Computed values

crystal  system  theory  remark  shortest distance from the molecule's H to the surface's Sn [Å]  net Bader charge of the adsorbed molecule [e]
hydroxylated rutile SnO2(110) (4.7 terminal and 4.7 bridging OH per nm²)  bis(cyclopentadienyl)ruthenium adsorbed, 1.29 nm² supercell  r2SCAN+rVV10  an electron probably moves on adsorption; sensitive to the slab's thickness  3.24  0.09